Within DFT (r2SCAN), Pb replacing Cu (PbCu) in orthorhombic BaLaCuS$_3$ in Pnma (1/8 substitution) is found to have a substitution energy of 2.9 eV. a monoclinic RuAsSe(100) slab in P2$_1$/c (11.2-Å-thick slab) was studied in hybrid DFT (HSE06), where its ionization energy equals 5.4 eV. Within DFT (PBEsol), the (010) surface of MgNi5P2 in Immm (9.6 Å film) is found to have a density of states within about 0.2 eV of the Fermi level of 0.541 states/eV per atom. a tetragonal FeCo$_2$Pt$_5$Ni$_2$(110) slab in P4/mmm (7.6-Å-thick slab) was studied in DFT (PBEsol), where its density of states within about 0.2 eV of the Fermi level equals 1.333 states/eV per atom, its spin polarisation near the Fermi level equals -48.27 % and its largest spin moment on one atom equals 3.127 μB. triclinic NiCu$_7$Zn$_4$ in P$\bar{1}$ was studied in DFT (LDA), where its density of states within about 0.4 eV of the Fermi level equals 0.331 states/eV per atom. Within hybrid DFT (HSE06), orthorhombic Fe$_2$CoNiGe$_8$ in Immm is found to have a calculated band gap of 0.0 eV. Within MACE-MPA-0 (machine-learned potential), orthorhombic Ni$_2$Pt$_2$AlSi$_7$ in Fmm2 is found to have a formation energy of -0.4 eV per atom. a monoclinic Ca$_2$LaCu$_4$Ga$_2$(110) slab in C2/m (7.8-Å-thick slab) was studied in DFT (r2SCAN), where its mean distance to the nearest neighbour equals 2.617 Å, its distance between the film's outermost nuclei equals 6.861 Å and its shortest distance between two atoms equals 2.435 Å. a monoclinic Cs$_2$Cd$_2$OSe$_2$(010) slab in C2/m (4.3-Å-thick slab) was studied in DFT (r2SCAN), where its ionization energy equals 3.1 eV. A (101) surface slab of Ra$_2$TeH$_2$ (~8 Å thick, indexed on the ordered crystal's axes) was studied in hybrid DFT (HSE06), where its electron affinity equals 0.8 eV. triclinic Sn$_2$PbGe$_2$STe$_4$ in P1 was studied in DFT (LDA), where its volume equals 28 Å³ per atom. a monoclinic Ba$_8$AuIn$_2$(001) slab in C2/m (22.7-Å-thick slab) was studied in vdW-DF2, where its calculated band gap equals 0.0 eV.